bare TiN(100) versus amorphous Si3N4 with 4.3 NH2 and 4.3 NH per nm², initial uptake of RuO4 after the inhibitor trimethoxy(phenyl)silane (100 Pa; a full layer wherever it stays), precursor at 10 Pa / transition-state theory on optB88-vdW//r2SCAN+rVV10 (no better than guessing on published processes) (remark: r2SCAN+rVV10 missed its lab check on sticking probabilities; first steps on ideal surfaces, not a film's selectivity; one patch of a glass that a learned potential made; the slab has a lower form; this approach missed its lab check on selectivity; uptake on TiN(100) may be too high) / log₁₀ of the uptake-rate ratio of TiN(100) to Si<sub>3</sub>N<sub>4</sub> at 150 °C: 7.9 / log₁₀ of the uptake-rate ratio of TiN(100) to Si<sub>3</sub>N<sub>4</sub> at 250 °C: 7.3